DFT results

Calculations on tetragonal Ca2Cu3InGa4 (P-4m2) with DFT (r2SCAN) yield a states at the Fermi level per eV per atom of its element (Ca 3d) of 0.37, a states at the Fermi level per eV per atom of its element (Cu 3d) of 0.11, a states at the Fermi level per eV per atom of its element (In 5s) of 0.027, a states at the Fermi level per eV per atom of its element (In 5p) of 0.27, a states at the Fermi level per eV per atom of its element (Ga 4s) of 0.049 and a states at the Fermi level per eV per atom of its element (Ga 4p) of 0.47.

With DFT (r2SCAN), we obtain for orthorhombic HfAs2 (Pnma) a states at the Fermi level per eV per atom of its element (Hf 5d) of 0.12, a states at the Fermi level per eV per atom of its element (As 4s) of 0.010 and a states at the Fermi level per eV per atom of its element (As 4p) of 0.056.

Calculations on hexagonal Nb6FeSn2 (P-62m) with DFT (r2SCAN) yield a states at the Fermi level per eV per atom of its element (Nb 4d) of 0.75, a states at the Fermi level per eV per atom of its element (Fe 3d) of 0.72, a states at the Fermi level per eV per atom of its element (Sn 5s) of 0.008 and a states at the Fermi level per eV per atom of its element (Sn 5p) of 0.068.

With DFT (r2SCAN), we obtain for orthorhombic LaY5Al6 (Immm) a states at the Fermi level per eV per atom of its element (La 5d) of 0.50, a states at the Fermi level per eV per atom of its element (La 4f) of 0.097, a states at the Fermi level per eV per atom of its element (Y 4d) of 0.43 and a states at the Fermi level per eV per atom of its element (Al 3p) of 0.17.

With r2SCAN+rVV10, we obtain for Tl3PaPu2S6 (C2/m) a states at the Fermi level per eV per atom of its element (S 3p) of 0.020.

Calculations on rhombohedral Sr2YNi9 (R-3m) with DFT (r2SCAN) yield a states at the Fermi level per eV per atom of its element (Sr 4d) of 0.23, a states at the Fermi level per eV per atom of its element (Y 4d) of 0.25 and a states at the Fermi level per eV per atom of its element (Ni 3d) of 0.63.

With DFT (r2SCAN), we obtain for trigonal AgAu2 (P-3m1) a states at the Fermi level per eV per atom of its element (Ag 4d) of 0.045 and a states at the Fermi level per eV per atom of its element (Au 5d) of 0.072.

With DFT (r2SCAN), we obtain for cubic PtCu2Au (Fm-3m) a states at the Fermi level per eV per atom of its element (Pt 5d) of 0.34, a states at the Fermi level per eV per atom of its element (Cu 3d) of 0.12 and a states at the Fermi level per eV per atom of its element (Au 5d) of 0.11.

Calculations on YPt3Al5 (Pnma) with DFT (r2SCAN) yield a states at the Fermi level per eV per atom of its element (Y 4d) of 0.57, a states at the Fermi level per eV per atom of its element (Pt 5d) of 0.15 and a states at the Fermi level per eV per atom of its element (Al 3p) of 0.26.

Calculations on orthorhombic WRuAl (Cmcm) with DFT (r2SCAN) yield a states at the Fermi level per eV per atom of its element (W 5d) of 0.42, a states at the Fermi level per eV per atom of its element (Ru 4d) of 0.41 and a states at the Fermi level per eV per atom of its element (Al 3p) of 0.13.

With DFT (r2SCAN), we obtain for monoclinic Mg2Ni2Ga (C2/c) a states at the Fermi level per eV per atom of its element (Ni 3d) of 0.38, a states at the Fermi level per eV per atom of its element (Ga 4s) of 0.058 and a states at the Fermi level per eV per atom of its element (Ga 4p) of 0.47.

Calculations on hexagonal MgCuP (P-62m) with DFT (r2SCAN) yield a states at the Fermi level per eV per atom of its element (Cu 3d) of 0.003 and a states at the Fermi level per eV per atom of its element (P 3p) of 0.004.

With DFT (r2SCAN), we obtain for trigonal RhPt7Cu4 (P-3m1) a states at the Fermi level per eV per atom of its element (Rh 4d) of 1.84, a states at the Fermi level per eV per atom of its element (Pt 5d) of 0.96 and a states at the Fermi level per eV per atom of its element (Cu 3d) of 0.34.

With DFT (r2SCAN), we obtain for orthorhombic V3Rh2Pt (Imma) a states at the Fermi level per eV per atom of its element (V 3d) of 1.12, a states at the Fermi level per eV per atom of its element (Rh 4d) of 0.32 and a states at the Fermi level per eV per atom of its element (Pt 5d) of 0.21.

Calculations on Au2GaBr6 (C2/c) with r2SCAN+rVV10 yield a states at the Fermi level per eV per atom of its element (Au 5d) of 0.37, a states at the Fermi level per eV per atom of its element (Ga 4s) of 0.002, a states at the Fermi level per eV per atom of its element (Ga 4p) of 0.007 and a states at the Fermi level per eV per atom of its element (Br 4p) of 0.19.

Calculations on monoclinic CrSb2S6 (C2/m) with r2SCAN+rVV10 yield a states at the Fermi level per eV per atom of its element (Cr 3d) of 0.19, a states at the Fermi level per eV per atom of its element (Sb 5s) of 0.27, a states at the Fermi level per eV per atom of its element (Sb 5p) of 0.032 and a states at the Fermi level per eV per atom of its element (S 3p) of 0.24.

With DFT (r2SCAN), we obtain for tetragonal Pd9Cu2Te (P4/mmm) a states at the Fermi level per eV per atom of its element (Pd 4d) of 1.07, a states at the Fermi level per eV per atom of its element (Cu 3d) of 0.23, a states at the Fermi level per eV per atom of its element (Te 5s) of 0.053 and a states at the Fermi level per eV per atom of its element (Te 5p) of 0.64.

Calculations on orthorhombic Mg2ZrIn3 (Cmmm) with DFT (r2SCAN) yield a states at the Fermi level per eV per atom of its element (Zr 4d) of 0.88, a states at the Fermi level per eV per atom of its element (In 5s) of 0.049 and a states at the Fermi level per eV per atom of its element (In 5p) of 0.22.

Calculations on CaMg6 (Pnma) with DFT (r2SCAN) yield a states at the Fermi level per eV per atom of its element (Ca 3d) of 0.62.

With DFT (r2SCAN), we obtain for tetragonal ScRh4Sn6 (I-42m) a states at the Fermi level per eV per atom of its element (Sc 3d) of 1.07, a states at the Fermi level per eV per atom of its element (Rh 4d) of 0.48, a states at the Fermi level per eV per atom of its element (Sn 5s) of 0.030 and a states at the Fermi level per eV per atom of its element (Sn 5p) of 0.30.

With DFT (r2SCAN), we obtain for Ca5Au2Ge (I4/mcm) a states at the Fermi level per eV per atom of its element (Ca 3d) of 0.28, a states at the Fermi level per eV per atom of its element (Au 5d) of 0.029, a states at the Fermi level per eV per atom of its element (Ge 4s) of 0.011 and a states at the Fermi level per eV per atom of its element (Ge 4p) of 0.43.

Calculations on ScCu2Ge2 (P4/nmm) with DFT (r2SCAN) yield a states at the Fermi level per eV per atom of its element (Sc 3d) of 0.55, a states at the Fermi level per eV per atom of its element (Cu 3d) of 0.11, a states at the Fermi level per eV per atom of its element (Ge 4s) of 0.050 and a states at the Fermi level per eV per atom of its element (Ge 4p) of 0.27.

With DFT (r2SCAN), we obtain for hexagonal CaCuGe (P63/mmc) a states at the Fermi level per eV per atom of its element (Ca 3d) of 0.30, a states at the Fermi level per eV per atom of its element (Cu 3d) of 0.18, a states at the Fermi level per eV per atom of its element (Ge 4s) of 0.016 and a states at the Fermi level per eV per atom of its element (Ge 4p) of 0.86.

With DFT (r2SCAN), we obtain for Ta5V5Si6 (Amm2) a states at the Fermi level per eV per atom of its element (Ta 5d) of 0.73, a states at the Fermi level per eV per atom of its element (V 3d) of 0.76 and a states at the Fermi level per eV per atom of its element (Si 3p) of 0.068.